First-principles data

AlMe3 adsorbed on amorphous HfO2 with 6.7 F per nm², coverage 0.84 per nm², intact
functional: RPA+rSE@PBEsol//r2SCAN+rVV10
remark: not checked against measurements; one small patch, and a learned potential made the glass; counts from the monomer, though the vapour can be largely dimers; the surface is metastable, as it has a lower form
adsorption energy, defined as E(adsorbate/surface) − E(surface) − E(free adsorbate): -1.67 eV

alpha-quartz SiO2 in P3221, interstitial F
functional: r2SCAN with HSE06 band edges
remark: a lower state may be missing; the guest may have taken a host atom's site
highest stable defect charge state: 1 e

an O vacancy near the interface of amorphous HfO2 on amorphous InGaZn4O7, 1.8 Å into the amorphous InGaZn4O7 from interface 1, total charge +2, reaction: H in the O vacancy + H on a nearby anion → the vacancy + H2
functional: r2SCAN + harmonic transition-state theory
remark: one path at one site in one model; the reactants have a lower arrangement; only H's modes are counted, with one too many at the saddle; no tunnelling; not checked against measurements
k_H/k_D for the forward reaction at 125 °C: 1.8
k_H/k_D for the forward reaction at 400 °C: 1.3

gas-phase dissociation GaMeCl2⁺ → GaCl2 + CH3⁺
functional: ωB97M-V//ωB97X-D3(BJ)
remark: not checked against measurements
ΔE of dissociation at 0 K: 2.64 eV

NHNH* → 2 NH* on W(110)
functional: r2SCAN+rVV10//rev-vdW-DF2
remark: the same calculation in rev-vdW-DF2 missed its lab check
forward activation barrier from the adsorbed reactant: 0.17 eV
E_a,app (from the gas-phase reactant): -4.07 eV

amorphous In-Ga-Zn oxide (In:Ga:Zn = 2:2:1), O atom (bonded to 2 Ga and 1 Zn at 1.80 to 1.99 Å), defect-free, quenched sample 4
functional: LAK on r2SCAN geometries
remark: such values missed their lab check; a learned potential made the glass
NQCC C_Q for ¹⁷O: 4.43 MHz

surface-fluorinated α-Al2O3(0001) having 15.3 bridge-bonded F/nm² and then taking up 2.9 HF/nm², surface area of 1.37 nm² per cell
functional: r2SCAN+rVV10
remark: a rebuilt layer, which a real surface needn't reach
mean Bader charge on the unmodified surface, lifted O bonded to 2 added H: -1.72 e
mean Bader charge after the modification, lifted surface O bonded to 2 H of the added atoms: -1.31 e
avg. O–Al backbond length, pre-modification (only bonds left intact, raised surface O with 2 added H attached): 1.919 Å
O–Al bond length following modification, averaged over the intact back bonds of raised surface O bonded to 2 added H: 1.908 Å

surface reaction HCN(ads) → CN(ads) + H(ads) on the Mo/N-terminated (001) plane of β-Mo2N
functional: r2SCAN+rVV10//rev-vdW-DF2
remark: the same calculation in rev-vdW-DF2 missed its lab check
forward activation barrier from the adsorbed reactant: 0.23 eV
E_a,app (from the gas-phase reactant): -2.32 eV

the aqueous cleavage of the Si-O bond of Si(CH2SiH3)(OH)2-OSiH3 (a cluster model of a low-k film or a silane's monolayer) by water, 3 further explicit waters, in pure water, associative path
functional: ωB97M-V/C-PCM//B3LYP-D4
remark: this method missed its lab check
Gibbs free energy barrier at 25 °C (largest rise from the reactants or any preceding minimum): 108.2 kJ mol⁻¹
log10 of the Eyring rate constant per bond (s⁻¹) in pure water at 25 °C: -6.2

rhodium silicide in P2_13, cubic, unsupported nanowire of diameter 0.44 nm with its axis along [110], made, longitudinal transport at 300 K, one 8-atom Rh4Si4 unit per period
functional: RPBE on rescaled r2SCAN geometries
remark: not checked against measurements; partly reconstructed from the ideal cut
ballistic electrical conductance for a chemical potential shift of -0.2 eV: 1.09 G₀
ballistic electrical conductance for a chemical potential shift of -0.1 eV: 1.26 G₀
ballistic electrical conductance for a chemical potential shift of +0.1 eV: 1.00 G₀
ballistic electrical conductance for a chemical potential shift of +0.2 eV: 0.987 G₀

Cu2LuSi2 in I4/mmm, tetragonal, structure optimized with r2SCAN
functional: LAK + Boltzmann transport with a constant mean free path
remark: the same calculation in r2SCAN missed its lab check
Hall carrier concentration n_H at 295 K (from the magnitude of the mean R_H): 3.32 ×10²² cm⁻³
μ_H(295 K) per nm of mean free path: 1.02 cm²/Vs

LaF3(0001), ligand transfer F* + Hhfac → hfac* + HF, which hands hfac to a top La atom (originally bonded to 9 F), surface area of 1.33 nm² per cell
functional: r2SCAN+rVV10
remark: this method missed its lab check on barriers; the barrier may be largely the molecule's release from another site; the saddle may be that of another motion
intrinsic barrier from the adsorbed state: 0.82 eV
transition-state energy relative to the separated reactants: -0.42 eV
transition-state energy relative to the adsorbed products: 0.01 eV

P4mm BaTiO3(001) ferroelectric capacitor with NiO2-terminated LaNiO3(001) top and bottom electrodes in short circuit, 17 cation planes thick, ending in BaO, cubic perovskite LaNiO3 strained to fit the film, abrupt single-domain model, planes counted from the interface that the polarization points away from
functional: r2SCAN+rVV10
remark: not checked against measurements
local cation–anion polar displacement normal to the interface at cation plane 1: 0.04 Å
local cation–anion polar displacement normal to the interface at cation plane 2: 0.07 Å
local cation–anion polar displacement normal to the interface at cation plane 3: 0.07 Å
local cation–anion polar displacement normal to the interface at cation plane 4: 0.09 Å
local cation–anion polar displacement normal to the interface at cation plane 5: 0.07 Å
local cation–anion polar displacement normal to the interface at cation plane 6: 0.09 Å

a-InGaZnO (In:Ga:Zn = 2:1:1), O atom (neighbours Zn at 1.90 Å (which has 3 O), In at 2.10 Å (4 O), Ga at 2.16 Å (4 O), In at 2.37 Å (6 O); 2.61 Å from the defect) at an O vacancy (charge +1; the missing O was bonded to 1 In, 1 Ga and 1 Zn; nearest metals Ga at 1.8 Å, In at 2.3 Å, Zn at 2.6 Å, Ga at 3.4 Å and Zn at 3.5 Å)
functional: HSE06 on r2SCAN geometries
remark: not checked against measurements; a learned potential made the glass; it may ionize in a larger cell; this form is never the stable one in HSE06
contact hyperfine parameter for O-17: -130 MHz
smallest-magnitude principal value of the ¹⁷O hyperfine tensor: -112 MHz
¹⁷O hyperfine coupling A_yy (intermediate-magnitude principal value): -113 MHz
principal ¹⁷O hyperfine coupling constant of largest magnitude: -164 MHz

ZnSe in F-43m, Ag on Zn's site at the coherent twin boundary on (111), a rotation twin, charge -1
functional: HSE06 on r2SCAN geometries
remark: not checked against measurements
dopant segregation energy at the site closest to the fault plane, taken from the side of the polar fault with the lower dopant energy, negative values meaning segregation is favored: -0.008 eV

gas-phase dissociative ionization e⁻ + Zn(OMe) → Zn + OCH3⁺ (rearranged) + 2 e⁻
functional: r2SCAN-D4//ωB97X-D3(BJ)
remark: not checked against measurements
thermodynamic energy threshold E_thr at 0 K: 8.66 eV